Calculated properties

Compound	Symmetry	Functional	Result
La2Rh3InAs4	P-4m2, No. 115	r2SCAN	band centre from the Fermi level (filled shells, As 4p) -4.22 eV
PtSbSe4	C2/m, No. 12	r²SCAN+rVV10	band centre from the Fermi level (filled shells, Se 4p) -3.64 eV
Li3PuTi2S6	C2/m, No. 12	r2SCAN	band centre from the Fermi level (filled shells, S 3p) -3.76 eV
Y6GeTe5	C2/m, No. 12	r²SCAN+rVV10	band centre from the Fermi level (filled shells, Te 5s) -12.76 eV; electrons per atom (filled shells, Te 5p) 4.6; band centre from the Fermi level (filled shells, Te 5p) -4.42 eV
PdSiTe4	Cmc21, No. 36	r²SCAN+rVV10	band centre from the Fermi level (filled shells, Te 5p) -3.69 eV
Li3MnNp3Se8	R-3m	r2SCAN	band centre from the Fermi level (filled shells, Se 4p) -2.68 eV
ZrGeAs	Pnma, No. 62	r2SCAN	band centre from the Fermi level (filled shells, As 4s) -10.96 eV; electrons per atom (filled shells, As 4p) 3.6; band centre from the Fermi level (filled shells, As 4p) -2.99 eV
skutterudite LaOs4As12	-	r2SCAN	band centre from the Fermi level (filled shells, As 4s) -10.71 eV; electrons per atom (filled shells, As 4p) 3.3; band centre from the Fermi level (filled shells, As 4p) -3.23 eV
Y6As2P3S	C2/m, No. 12	r2SCAN	band centre from the Fermi level (filled shells, P 3p) -2.99 eV; electrons per atom (filled shells, S 3p) 4.8; band centre from the Fermi level (filled shells, S 3p) -4.76 eV
La4GeAsS2	P2/m, No. 10	r²SCAN+rVV10	band centre from the Fermi level (filled shells, S 3p) -4.23 eV
Ca2GaBi2	Cmc21, No. 36	r²SCAN+rVV10	band centre from the Fermi level (filled shells, Bi 6p) -2.79 eV
La2Ni2Ge2C	C2/m, No. 12	r2SCAN	band centre from the Fermi level (filled shells, Ge 4s) -8.78 eV; electrons per atom (filled shells, Ge 4p) 2.9; band centre from the Fermi level (filled shells, Ge 4p) -2.77 eV; electrons per atom (filled shells, C 2p) 3.2; band centre from the Fermi level (filled shells, C 2p) -3.70 eV
Ba2Ga3Bi2	C2/m	r²SCAN+rVV10	band centre from the Fermi level (filled shells, Bi 6s) -11.03 eV; electrons per atom (filled shells, Bi 6p) 3.8; band centre from the Fermi level (filled shells, Bi 6p) -2.50 eV
Ba4GaSb4	P42/nmc, No. 137	r²SCAN+rVV10	band centre from the Fermi level (filled shells, Sb 5s) -8.16 eV; electrons per atom (filled shells, Sb 5p) 4.4; band centre from the Fermi level (filled shells, Sb 5p) -1.09 eV
Tl2Cu3Br8	C2/m	r²SCAN+U+rVV10	band centre from the Fermi level (filled shells, Br 4p) -2.79 eV
La2ZnBi4	P-4m2, No. 115	r²SCAN+rVV10	band centre from the Fermi level (filled shells, Bi 6s) -10.76 eV; electrons per atom (filled shells, Bi 6p) 3.5; band centre from the Fermi level (filled shells, Bi 6p) -2.27 eV